Computed values

Crystal	Symmetry	Method	Average volume of cesium atoms by Bader partitioning [Å3]	Average volume of hydrogen atoms by Bader partitioning [Å3]	Average volume of carbon atoms by Bader partitioning [Å3]	Average volume of oxygen atoms by Bader partitioning [Å3]	Average volume of chlorine atoms by Bader partitioning [Å3]
C₁₆H₁₁Cl₄CsO₆	No. 2	r²SCAN+rVV10	35.3	5.8	8.9	15.5	31.0